RhVSe4 (Cm); r2SCAN+rVV10; σ_abs/V for a small spherical nanoparticle in water at λ = 400–700 nm 9.9 μm²/μm³; σ_abs/V for a small spherical nanoparticle in water at λ = 700–1350 nm 3.3 μm²/μm³
As2SrZn2 (Pnma); r²SCAN; Bader volume averaged over Sr sites 19.8 Å³; Bader volume averaged over Zn sites 15.3 Å³; Bader volume averaged over As sites 29.7 Å³